With DFT-HSE06, we obtain for a slab model of the (10$\bar{1}$0) surface of Y-Cu-Al compound Y$_3$CuAl$_5$ (about 12 Å thick (on the ordered crystal's own axes)) a density of states within about 0.2 eV of the Fermi energy of 0.327 states/eV per atom.

With DFT (LDA), we obtain for a (100)-oriented HgAg$_2$SI$_2$ surface in Cmc2$_1$ (20.3 Å film) (remark: doubtful: it includes the strain energy of another functional's geometry) a surface energy σ of 0.21 J/m^2.

Calculations on the point defect Na$_\text{Mg}$ in Mg$_2$Si$_2$PAs$_3$ in C2 (1 in 8) with v2-sregTM yield a calculated max. energy gap near E$_F$ of 0.834 eV and a calculated occupied-unoccupied gap of 0.285 eV.

Calculations on platinum palladium germanide (PtPd$_2$Ge$_4$) in R$\bar{3}$m with DFT-r2SCAN yield a unit-cell edge length a of 3.948 Å, a unit-cell parameter c of 27.25 Å, a ρ$_{calc}$ of 9.462 g/cm3, a nearest-neighbor distance averaged over all atoms of 2.543 Å and a shortest interatomic contact of 2.509 Å.